cubic OsAl [No. 221], Cl at a vacancy of Os near Os on Al's site
functional: RPBE
remark: not checked against measurements
formation energy referenced to Cl substituting for Al: -0.55 eV